## Eu2RhPdGa4 (Amm2, orthorhombic)
r²SCAN results
volume: 20.1 Å³ per atom

## KSrMnI5 (C2/c, monoclinic)
r2SCAN+U+rVV10 results
electrons per atom (filled shells, K 3p): 6.0
band centre from the valence band top (filled shells, K 3p): -12.91 eV
electrons per atom (filled shells, Mn 3d): 5.3
band centre from the valence band top (filled shells, Mn 3d): -3.50 eV
electrons per atom (filled shells, I 5p): 5.7
band centre from the valence band top (filled shells, I 5p): -1.16 eV

## NiAl2TeO6 (C2/c, monoclinic)
HSE06 results
sizes of the largest moments within atomic spheres (Ni): 1.72 μB

## Fe2Ga (P-62m, hexagonal)
r²SCAN results
mean Bader basin volume (Fe): 12.2 Å³
mean Bader basin volume (Ga): 13.4 Å³